DFT results

Compound, Space group, Method, Remark, ΔH_mix relative to InAl4P3As2 (Imm2) and InGa4P3As2 (Imm2) [meV atom⁻¹]
InAl3GaP3As2, Cm, HSE06, -, 4.301
InAl2Ga2P3As2, Cm, LDA, doubtful: it includes the strain energy of another functional's geometry, 2.649